DFT results

We ran HSE06@PBE on a (0001)-oriented film of SiO2 (silicon(IV) oxide) (about 9 Å thick, with S for the outermost O) and found that its calculated band gap is 4.23 eV. When Sb2Zn (Pa-3) is calculated with DFT-LDA, the calculated band gap is 0.00 eV. We ran PBE+D3 on a two-dimensional (2D) nanosheet of CuSe (cupric selenide) (P4/nmm) (4 layers) and found that its calculated band gap is 0.00 eV. When a (101)-oriented film of LiMgN (lithium magnesium nitride) (about 12 Å thick, with K for the outermost Li) is calculated with HSE, the calculated band gap is 0.43 eV. We ran GGA-PBEsol on NaCl-type lutetium monoselenide and found that its calculated band gap is 0.00 eV. When YCd2Si2 (P-3m1) is calculated with GGA-PBEsol, the calculated band gap is 0.00 eV. We ran HSE06@PBE on a two-dimensional (2D) nanosheet of ordered WSe0.5Te1.5 (C2/m) (2 layers) and found that its calculated band gap is 1.48 eV. When the (10-11) surface of Pt2Cu3 (R-3m) (6.9 Å film) is calculated with GGA-PBEsol, the calculated band gap is 0.00 eV.